rock-salt SnSe
functional: RPBE
remark: doubtful: it includes the strain energy of another functional's geometry
relative energy E_rel (reference: Pnma structure): 0.74 meV/atom

trigonal HgO (P3221, No. 154)
functional: r2SCAN+D3(BJ)
relative energy E_rel (reference: Pnma structure): 2.65 meV/atom